Computed values

compound	space group	functional	magnetic moment [μB per atom]
LuAP perovskite	-	r2SCAN+D4	0.00
SrLaGaO4	P212121	HSE06	0.00